DFT results

Task: estimate the HSE06 result for orthorhombic Gd4Mo4O11 (space group Pbam).
Answer: theoretical min. direct gap 0.75 eV and theoretical electronic band gap Eg with SOC included 0.74 eV

Q: What does r2SCAN give for tetragonal Cu4TiTe4 (112) (space group I-42m)?
A: The surface energy is 0.45 J/m2.

Q: What does rev-vdW-DF2 give for rhombohedral K2AuZn (space group R3m)?
A: The magnetic moment is 0.00 μB per atom.

Task: estimate the r2SCAN result for dilute-limit S incorporation in orthorhombic TiTa2C3 (space group Immm).
Answer: S solution enthalpy 0.24 eV, heat of solution of sulfur at its solubility limit 2.22 eV and ΔV_rel(S) 9.8 Å^3

Task: estimate the r2SCAN-L result for orthorhombic CaSc2O4 (calcium scandate) (space group Pnma) (element: O).
Answer: average σ_iso(¹⁷O) -132 ppm and intersite ¹⁷O chemical shielding spread 47 ppm

Q: What does HSE06 give for Pb2LuTaO6 (space group I4/m) (remark: with spin-orbit coupling)?
A: The E_hull (compound itself excluded from the hull) is 75 meV atom⁻¹.

Q: What does r2SCAN give for monoclinic HfPdGe (113) (space group P21/m)?
A: The surface energy is 1.70 J/m2.

Task: estimate the r2SCAN result for Cu2ZnSnTe3Se (space group Cm).
Answer: shear modulus of elasticity 25 GPa and Young's modulus 64 GPa

Q: What does r2SCAN give for the (131) surface of FeIr5 (space group Cmmm) (remark: on (131), next to Ir)?
A: The r2SCAN activation energy for dissociation of adsorbed H2O is 0.73 eV, the dissociative adsorption barrier of gas-phase H2O (r2SCAN) is 0.21 eV, the E_ads(dissociated H2O, adjacent fragments, r2SCAN) is -0.26 eV and the ETS(H2O dissociation, r²SCAN) is 0.208 eV.

Q: What does r2SCAN+rVV10 give for triclinic Cu5Au4Al (space group P-1)?
A: The density is 13.40 g/cm3, the E_hull (compound itself excluded from the hull) is 10 meV atom⁻¹, the cohesive energy Ec is 4.09 eV/atom and the DOS at EF is 0.28 per eV per atom.

Task: estimate the r2SCAN, against HSE06's band edges result for Cu on Y's site in Gd2S3-type Y2O3 (space group Pnma).
Answer: energy depth of the deepest Cu-related level 1.44 eV and EA − EV 1.43 eV

Q: What does r2SCAN give for N-niobium pentoxide (20-1) (space group C2/m)?
A: The surface energy is 0.74 J/m2.

Task: estimate the r2SCAN result for Bi2Ge2Se5 (space group P-3m1).
Answer: high-frequency dielectric constant ε∞ (r2SCAN) 21.89

Task: estimate the r2SCAN result for rhombohedral K4Ge2Si3O12 (space group R-3c).
Answer: atomic volume 12.1 Å³/atom

Task: estimate the the study of a defect (r2SCAN+rVV10, against HSE06's band edges) result for a P_S center in monoclinic Ag2CdSnSe2S2 (space group C2).
Answer: defect formation energy (DFE) with EF at the center of the band gap, under defect-favoring growth conditions 1.64 eV

Task: estimate the HSE06 result for hexagonal BaGa(BO3)F2 (space group P63/m).
Answer: theoretical min. direct gap 7.59 eV

Task: estimate the r2SCAN result for orthorhombic GaAlO3 (space group Pna21).
Answer: density 5.00 g/cm3, E_hull (compound itself excluded from the hull) 27 meV atom⁻¹ and cohesive energy Ec 5.66 eV/atom

Task: estimate the G₀W₀@r2SCAN (with r2SCAN's spin-orbit coupling added) result for orthorhombic InF (indium monofluoride) (space group Pbcm).
Answer: theoretical min. direct gap (G0W0, incl. SOC) 1.95 eV and theoretical difference between the direct and fundamental band gaps (G0W0+SOC) 0.43 eV

Q: What does the study of doping limits (r2SCAN, against HSE06's band edges) give for orthorhombic NaScTiO4 (space group Pmc21)?
A: The upper limit of the Fermi level under n-type doping, measured down from the CBM is 0.40 eV.

Task: estimate the r2SCAN+U result for triclinic NiMnV4O12 (space group P-1) (remark: the magnetic order is undecided).
Answer: largest atom-resolved magnetic moment 4.08 Bohr magnetons, volume magnetization μ0M 0.00 T and energy gain of the FM state over the most stable alternative spin configuration 0.0 meV per magnetic atom

Q: What does r2SCAN+U give for cubic Cu5FeO8 (space group F-43m)?
A: The formation energy from the elements is -0.92 eV/atom.

Q: What does a search for surface states (r2SCAN) give for monoclinic Sr3Nd4O9 (space group Cc) (remark: 4f levels left out)?
A: The theoretical energy depth to which empty surface states extend into the bandgap is 1.88 eV, the theoretical intrusion of filled surface bands into the bulk gap is 0.35 eV and the theoretical total extent of surface states into the band gap is 2.23 eV.

Q: What does HSE06 give for cubic boron phosphide?
A: The hole Fermi surface complexity factor (HSE06) is 3.1, the hole mass mh along the lowest-mass direction with the HSE06 hybrid functional is 0.43 mₑ, the HSE06-calculated hole mass mh along the highest-mass direction is 0.43 mₑ, the minimum vertical separation between the two highest valence bands near the VBM (HSE06) is 0.00 eV, the assured HSE06 complexity factor for holes is 3.1 and the assured m*_DOS,h (HSE06) is 0.91 mₑ.

Q: What does r2SCAN, against HSE06's band edges give for an O_i center in tetragonal MgHgSi2As4 (space group I-4)?
A: The EA − EV is 1.07 eV and the deepest defect level measured from the nearest band edge is 0.41 eV.

Q: What does r2SCAN give for orthorhombic Sr3GaGe3 (001) (space group Imm2) (remark: on the first side of (001), O next to Sr, H to Ge and Sr)?
A: The r2SCAN activation energy for dissociation of adsorbed H2O is 0.15 eV, the ETS(H2O dissociation, r²SCAN) is -0.653 eV and the E_ads(dissociated H2O, adjacent fragments, r2SCAN) is -1.54 eV.

Task: estimate the r2SCAN result for hexagonal Sc10Ga3Sb3 (space group P-62m).
Answer: bulk modulus B0 80 GPa

Q: What does r2SCAN+U+rVV10 give for monoclinic Co2P2O7 (cobalt pyrophosphate) (space group P21/c)?
A: The formation energy from the elements is -2.11 eV/atom.

Q: What does r2SCAN+rVV10 give for orthorhombic NH4PbCl3 (space group Pnma)?
A: The theoretical band gap is 3.43 eV.

Q: What does r2SCAN give for AsPO5 (space group P212121)?
A: The self-trapped hole level depth is 2.11 eV and the EST(h⁺) is 0.84 eV.

Task: estimate the r2SCAN result for cubic AgAl5Se8 (space group F-43m).
Answer: high-frequency dielectric constant ε∞ (r2SCAN) 7.24

Q: What does r2SCAN+rVV10 give for monoclinic HfTaSe4 (space group C2/m)?
A: The atomic volume is 23.5 Å³/atom.

Q: What does r2SCAN give for tetragonal VPt8 (211) (space group I4/mmm)?
A: The vacuum work function is 5.08 eV.